[revPBE+D3(BJ)] LuLa (P-6m2): near-Fermi-level density of states (DOS, window half-width ≈ 0.2 eV) = 1.743 states/eV per atom, mean carrier speed at the Fermi energy = 2.773 10⁵ m/s
[PBEsol+D3] (1 1 0)-oriented zinc-blende AlAs surface, 10.1 Å thick film: ionization potential = 5.3 eV; vs experimental value: AlAs (F-43m): ionisation energy = 6 eV
[HSE] Sn2SSe (Pmn21), (100) surface, 6.2 Å film: calculated lowest direct bandgap = 1.382 eV
[DFT-LDA] Sr3Fe2O5Br2 (I4/mmm), Cd(Fe), substitution level 1/4 (remark: not the ground state): M_tot per cell = 12.7 Bohr magnetons, highest spin moment of any atom = 3.594 Bohr magnetons